First-principles data

Formula; Space group; System; Theory; Remark; Result
BaCaCdSe3; Cmcm; -; SevenNet-l3i5 (machine-learned potential); -; volume 30 Å³ per atom
In2Al2AsBi3; P-4m2; -; r2SCAN; -; "elastic constant C44 27.09 GPa; Poisson's ratio (Hill average) 0.292; longitudinal speed of sound in a polycrystal 3.416 km/s; transverse speed of sound in a polycrystal 1.850 km/s; elastic Debye temperature 192.6 K"
ordered Mg0.25Cd0.25Zn0.5S; P-42m; -; LDA; -; computed band gap 1.8 eV
V2SnSrO8; P-3m1; biaxially strained by -4.5% in the (11-20) plane, cell otherwise fixed; r2SCAN; without LO-TO splitting; highest zone-center phonon 1046 cm⁻¹